Simulation summary

BiSbTe3, Si substituting for Bi in a sheet, 25% Si by r2SCAN+D3(BJ) (remark: doubtful: the moment doesn't fit the electron count, so bands are partly filled on this k-mesh) => net μ_spin per cell 0.860 μ_B, largest local magnetic moment (spin contribution) 0.128 μ_B
wurtzite aluminum arsenide [#186], S_As defect, 1/18 substitution by PBE+D3(BJ) (remark: doubtful) => net μ_spin per cell 0.005 μ_B, largest local magnetic moment (spin contribution) 0.000 μ_B
Ge3Si3N8 [R-3m], S substituting for N (next to 3 Ge and 1 Si), 1 in 16 by PBEsol (remark: doubtful) => net μ_spin per cell 0.000 μ_B, largest local magnetic moment (spin contribution) 0.000 μ_B
Sr2CuO4 [#139], Ni_Cu defect, 1/5 substitution by LDA => net μ_spin per cell 0.700 μ_B, largest local magnetic moment (spin contribution) 0.176 μ_B
ordered Ga0.25Sc0.75N [#215], Vac_Sc^{0} defect, supercell of 32 atoms by r2SCAN => net μ_spin per cell 3 μ_B, largest local magnetic moment (spin contribution) 0.461 μ_B
AlGaP2 [P-4m2], Fe substituting for Al, 10% Fe by LDA (remark: doubtful: the moment doesn't fit the electron count, so bands are partly filled on this k-mesh) => net μ_spin per cell 3.832 μ_B, largest local magnetic moment (spin contribution) 2.514 μ_B
rhombohedral BiFeO3 [R3c], neutral F interstitial, 30-atom cell by PBEsol => net μ_spin per cell 0.998 μ_B, largest local magnetic moment (spin contribution) 3.663 μ_B
LuScSi2O7 [C2], Al substituting for Si, 1 in 8 by PBE => net μ_spin per cell 0.981 μ_B, largest local magnetic moment (spin contribution) 0.350 μ_B